Computed values

1. Li2TaNbSe4 (P-6m2): r2SCAN+rVV10 net magnetization 0.00 μB/atom
2. BaGe6 (Im-3m): r²SCAN net magnetization 0.00 μB/atom
3. Ni7O8 (Fm-3m, No. 225): PBE+U net magnetization 0.00 μB/atom
4. Hg2Se (C2/c, No. 15): optB86b-vdW net magnetization 0.00 μB/atom
5. CrAsO3 (P6322): r2SCAN+rVV10 net magnetization 0.00 μB/atom
6. CdCo2O4 (Fd-3m): r2SCAN+U net magnetization 0.00 μB/atom
7. PdPtBe2 (I4/mmm): GGA-PBEsol net magnetization 0.00 μB/atom
8. Bi2Mn2Se5 (P-3m1, No. 164): r²SCAN net magnetization 0.00 μB/atom
9. K3AuO2 (P42/mnm): GGA-PBE net magnetization 0.00 μB/atom
10. CsI (P-6m2, No. 187): GGA-PBE net magnetization 0.00 μB/atom
11. TaMoN2 (P-6m2): r²SCAN net magnetization 0.00 μB/atom
12. Br6ReV (P-31m, No. 162): r2SCAN+U net magnetization 0.00 μB/atom
13. Li2MoO4 (P21, No. 4): GGA-PBE net magnetization 0.00 μB/atom
14. InMnO6Os (P-421m, No. 113): r²SCAN net magnetization 0.00 μB/atom
15. Bi2Br2O4Pb (Cmce, No. 64): r2SCAN+rVV10 net magnetization 0.00 μB/atom
16. HIrMn3 (P-4m2, No. 115): r²SCAN net magnetization 0.00 μB/atom
17. Ca2Ge2Ni3Si2 (Cmcm, No. 63): r²SCAN net magnetization 0.00 μB/atom
18. Cd3KLiS4 (I-4m2, No. 119): HSEsol net magnetization 0.00 μB/atom
19. AsSiTi (I4/mmm, No. 139): r2SCAN+rVV10 net magnetization 0.00 μB/atom
20. O2RbSc (P63/mmc, No. 194): r2SCAN+rVV10 net magnetization 0.00 μB/atom
21. CsMoF3 (I4/mcm): r2SCAN+U net magnetization 0.00 μB/atom
22. MnCuAs (P-62m): r²SCAN net magnetization 0.00 μB/atom
23. InTe4Tl5 (P4/nbm, No. 125): r2SCAN+rVV10 net magnetization 0.00 μB/atom
24. BaSn3Sr2Zn3 (P-6m2, No. 187): r²SCAN net magnetization 0.00 μB/atom
25. NbTc3 (Fm-3m, No. 225): r²SCAN net magnetization 0.00 μB/atom
26. BaH6Y3 (P4mm, No. 99): r²SCAN net magnetization 0.00 μB/atom
27. Cr3Fe2O12 (Pbcn, No. 60): r2SCAN+U net magnetization 0.00 μB/atom
28. BeCuEuSi2 (I-4m2, No. 119): r²SCAN net magnetization 1.35 μB/atom
29. CoNTh (P4/nmm, No. 129): r²SCAN net magnetization 0.00 μB/atom
30. Ca2O6PdW (P21/c, No. 14): r²SCAN net magnetization 0.00 μB/atom
31. Cl4MnNi (P21212, No. 18): r2SCAN+U net magnetization 0.00 μB/atom
32. guyanaite (CrHO2) (Pmn21, No. 31): r²SCAN net magnetization 0.00 μB/atom